Calculated properties

Hg2GeO4 in Fddd, #70, neutral native O interstitial, 28 atoms/cell by LDA -> calculated widest gap near the Fermi level 0.734 eV, calculated gap between filled and empty levels 0.734 eV
ordered Ge0.5Si2.5N4 in I-4, #82, substitutional C on the N site (next to 1 Ge and 2 Si), 1 out of 16 by PBE0@PBE (remark: doubtful) -> calculated widest gap near the Fermi level 2.980 eV